DFT results

HSE06 predicts that Ti3Pr2BaO10 (space group No. 63) (remark: 4f levels left out) has a computed direct gap Eg^dir of 3.68 eV.
r2SCAN+rVV10 gives SnGe2Se3 (space group P3m1) a computed direct gap Eg^dir of 0.39 eV and a bandgap calculated with spin–orbit coupling (SOC) of 0.27 eV.
HSE06 gives CaLa2ThN4 (space group I4/mmm) a computed direct gap Eg^dir of 1.16 eV, a bandgap calculated with spin–orbit coupling (SOC) of 0.79 eV and a computed lowest direct bandgap including spin-orbit interaction of 0.87 eV.
HSE06 gives Al2Mg2SrN4 (space group No. 8) a computed direct gap Eg^dir of 3.81 eV and a bandgap calculated with spin–orbit coupling (SOC) of 3.67 eV.